Calculated properties

bulk β (C2/m) Ga2O3
functional: r²SCAN+rVV10
remark: not checked against measurements
volume per cation: 26.29 Å³